DFT results

r2SCAN+SOC predicts that Cu2O (Cmcm) (remark: The undoped crystal's own electrons and holes change the coefficient by 10 μV/K or more up to 10¹⁸ per cm³ at 600 K and up to 10¹⁹ at 900 K, and the second set's often at heavier doping and lower temperature too. Those values, of which some even have their sign reversed, hang on the gap, and on giving electrons and holes the same relaxation time. r2SCAN usually makes a gap too narrow. HSE06 gives these bands a gap of 1.89 eV) has an intrinsic carrier conc. (T = 600 K) of 3e+17 per cm³ and an intrinsic carrier conc. (T = 900 K) of 5.6e+18 per cm³.

r2SCAN+SOC gives diamond-cubic Ge (Fd-3m) (remark: The undoped crystal's own electrons and holes change the coefficient by 10 μV/K or more up to 10¹⁹ per cm³ at 600 K and up to 10¹⁹ at 900 K, and the second set's often at heavier doping and lower temperature too. Those values, of which some even have their sign reversed, hang on the gap, and on giving electrons and holes the same relaxation time. r2SCAN usually makes a gap too narrow. HSE06 gives these bands a gap of 0.69 eV) an intrinsic carrier conc. (T = 300 K) of 1.1e+16 per cm³, an intrinsic carrier conc. (T = 600 K) of 9e+17 per cm³ and an intrinsic carrier conc. (T = 900 K) of 5.5e+18 per cm³.

r2SCAN+SOC gives Bi2MoO6 (Cmce) (remark: The undoped crystal's own electrons and holes change the coefficient by 10 μV/K or more up to 10¹⁹ per cm³ at 600 K and up to 10²⁰ at 900 K, and the second set's often at heavier doping and lower temperature too. Those values, of which some even have their sign reversed, hang on the gap, and on giving electrons and holes the same relaxation time. r2SCAN usually makes a gap too narrow. HSE06 gives these bands a gap of 1.02 eV) an intrinsic carrier conc. (T = 300 K) of 9e+15 per cm³, an intrinsic carrier conc. (T = 600 K) of 2.6e+18 per cm³ and an intrinsic carrier conc. (T = 900 K) of 2e+19 per cm³.

r2SCAN+SOC predicts that tetragonal ordered GeTe₀.₈Se₀.₂ (I4/mmm, no. 139) (remark: The undoped crystal's own electrons and holes change the coefficient by 10 μV/K or more up to 10¹⁸ per cm³ at 300 K, up to 10¹⁹ at 600 K and up to 10²⁰ at 900 K, and the second set's often at heavier doping and lower temperature too. Those values hang on the gap, and on giving electrons and holes the same relaxation time. r2SCAN usually makes a gap too narrow. HSE06 gives these bands a gap of 0.25 eV) has an intrinsic carrier conc. (T = 300 K) of 1.4e+18 per cm³, an intrinsic carrier conc. (T = 600 K) of 1.4e+19 per cm³ and an intrinsic carrier conc. (T = 900 K) of 5.1e+19 per cm³.

r2SCAN+SOC gives chalcopyrite MgSiAs₂ (I-42d, no. 122) an intrinsic carrier conc. (T = 900 K) of 4.3e+15 per cm³.

r2SCAN+SOC gives cubic ordered In₀.₂₅Ga₀.₇₅Sb (P-43m, no. 215) (remark: The undoped crystal's own electrons and holes change the coefficient by 10 μV/K or more up to 10¹⁹ per cm³ at 300 K, up to 10¹⁹ at 600 K and up to 10¹⁹ at 900 K, and the second set's often at heavier doping and lower temperature too. Those values, of which some even have their sign reversed, hang on the gap, and on giving electrons and holes the same relaxation time. r2SCAN can close a real gap) an intrinsic carrier conc. (T = 300 K) of 2.6e+17 per cm³, an intrinsic carrier conc. (T = 600 K) of 1.5e+18 per cm³ and an intrinsic carrier conc. (T = 900 K) of 6e+18 per cm³.

HSE06+SOC gives cubic Li₂MgPb (Fm-3m, no. 225) an intrinsic carrier conc. (T = 300 K) of 2.8e+21 per cm³, an intrinsic carrier conc. (T = 600 K) of 2.8e+21 per cm³ and an intrinsic carrier conc. (T = 900 K) of 2.9e+21 per cm³.

r2SCAN+SOC predicts that cubic Mg₂Pb (Fm-3m, no. 225) (remark: The undoped crystal's own electrons and holes change the coefficient by 10 μV/K or more up to 10²⁰ per cm³ at 300 K, up to 10²⁰ at 600 K and up to 10²⁰ at 900 K, and the second set's often at heavier doping and lower temperature too. Those values, of which some even have their sign reversed, hang on the overlap, and on giving electrons and holes the same relaxation time. r2SCAN can close a real gap. HSE06 gives these bands no gap) has an intrinsic carrier conc. (T = 300 K) of 7.7e+19 per cm³, an intrinsic carrier conc. (T = 600 K) of 1.1e+20 per cm³ and an intrinsic carrier conc. (T = 900 K) of 1.5e+20 per cm³.

HSE06+SOC gives triclinic CaP₃ (P-1, no. 2) an intrinsic carrier conc. (T = 300 K) of 8.2e+15 per cm³, an intrinsic carrier conc. (T = 600 K) of 6.4e+17 per cm³ and an intrinsic carrier conc. (T = 900 K) of 3.8e+18 per cm³.

r2SCAN+SOC gives 3R-WSe₂ (remark: The undoped crystal's own electrons and holes change the coefficient by 10 μV/K or more up to 10¹⁸ per cm³ at 900 K, and the second set's often at heavier doping and lower temperature too. Those values hang on the gap, and on giving electrons and holes the same relaxation time. r2SCAN usually makes a gap too narrow. HSE06 gives these bands a gap of 1.36 eV) an intrinsic carrier conc. (T = 600 K) of 3.6e+15 per cm³ and an intrinsic carrier conc. (T = 900 K) of 2.2e+17 per cm³.

hybrid DFT (HSE06) predicts that hexagonal ErCuPb (P6₃mc, no. 186) has an intrinsic carrier conc. (T = 300 K) of 5e+20 per cm³, an intrinsic carrier conc. (T = 600 K) of 5.2e+20 per cm³ and an intrinsic carrier conc. (T = 900 K) of 5.5e+20 per cm³.

r2SCAN+SOC predicts that orthorhombic YGaTe₃ (Ama2, no. 40) (remark: The undoped crystal's own electrons and holes change the coefficient by 10 μV/K or more up to 10¹⁸ per cm³ at 600 K and up to 10¹⁹ at 900 K, and the second set's often at heavier doping and lower temperature too. Those values hang on the gap, and on giving electrons and holes the same relaxation time. r2SCAN usually makes a gap too narrow. HSE06 gives these bands a gap of 0.84 eV) has an intrinsic carrier conc. (T = 300 K) of 3.9e+14 per cm³, an intrinsic carrier conc. (T = 600 K) of 1.6e+17 per cm³ and an intrinsic carrier conc. (T = 900 K) of 1.8e+18 per cm³.